First-principles data

| Compound | System | Functional | Remark | Result |
|---|---|---|---|---|
| GaAlAs2 (P-4m2) with Zn on 6.25% of the Ga sites (6.8×10²⁰ cm⁻³) | ordered alloy, periodic array of neutral dopants, at the undoped r2SCAN lattice, no spin-orbit coupling | r2SCAN | not checked against measurements | dopant scattering potential for holes (rms matrix element times cell volume, between states 0.55 Å⁻¹ apart and 0.21 eV from the band edge) 8 eV Å³ |
| BP (F-43m) with C on 1.56% of the P sites (6.7×10²⁰ cm⁻³) | periodic array of neutral dopants, at the undoped r2SCAN lattice, no spin-orbit coupling | HSE06 on r2SCAN geometries | not checked against measurements | dopant scattering potential for holes (rms matrix element times cell volume, between states 0.60 Å⁻¹ apart and 0.33 eV from the band edge) 16 eV Å³ |
| C-doped AlP (F-43m, 6.25% of P sites substituted, 1.5×10²¹ cm⁻³) | periodically doped with neutral impurities, r2SCAN cell parameters from before doping, excluding SOC | LAK on r2SCAN geometries | not checked against measurements | dopant scattering potential for holes (rms matrix element times cell volume, between states 0.81 Å⁻¹ apart and 0.16 eV from the band edge) 22 eV Å³ |